formula	symmetry	system	functional	remark	result
Al-terminated θ-CuAl2(001) with subsurface interstitial N	-	1.4 × 10¹⁴ N atoms/cm², most stable position down to a depth of 2.15 Å	rev-vdW-DF2	-	height of N above the clean surface's top atoms -1.37 Å; distance from N to the nearest Al 1.83 Å; Bader charge of N -2.46 e
Ga dangling bond (backed by two As and one O) with Mg in place of the Ga near the interface of Al2O3 on Ga-terminated GaAs(001)	-	0.7 Å inside GaAs from interface 1, the cation-terminated top GaAs (001) surface capped by Al2O3	DFT (r2SCAN)	one site in one model; one charge is only metastable; the defect moves or rebonds away from this site; the same calculation in HSE06 missed its lab check	transition level above valence band of GaAs (+2/0) -0.20 eV; transition level above valence band of GaAs (+1/0) -0.41 eV
tetragonal tungsten disilicide (WSi2)	I4/mmm, #139	freestanding (110) thin film (t = 0.68 nm), 3 atomic layers thick, top surface covered by an ordered nitrogen overlayer at 5.6 atoms nm⁻²	RPBE on rescaled r²SCAN geometries	this method missed its lab check on elements' work functions	work function (mean of the top and bottom faces) 4.81 eV
hexagonal molybdenum monocarbide (MoC)	P-6m2, #187	Al substitutional on Mo, element-rich limits at μ_i = μ_i(pure element) or where a vacancy formation energy reaches zero, other compounds neglected	optB86b-vdW on r²SCAN geometries	not checked against measurements	solution energy (Mo-rich, Al from bulk Al) 2.81 eV; solution energy (C-rich, Al from bulk Al) 2.36 eV